Q: What does DD-r2SCANH give for tetragonal LaInAl2N4 [I-4] (at the lattice parameters of YInAl2N4)?
A: The calculated minimum direct energy gap is 2.841 eV.

Q: What does HSE06+D3 give for rhombohedral Al4Te2SeS [R3m]?
A: The calculated minimum direct energy gap is 2.318 eV.

Q: What does Hartree-Fock give for monoclinic CsRbTl2Hg2S4 [P2] (ε_biax = +0.5% in the (001) plane)?
A: The calculated minimum direct energy gap is 7.228 eV.

Task: estimate the HSE06@PBE result for ZnSiO3 [R-3c].
Answer: calculated minimum direct energy gap 4.979 eV